{"formula": "AlVCl6", "sg": "R-3, No. 148", "xc": "PBEsol+SOC", "remark": "doubtful: it includes the strain energy of another functional's geometry", "energy of mixing ΔE_mix (reference states: VCl3 and AlCl3, both in space group R-3c) [meV atom⁻¹]": 20.01}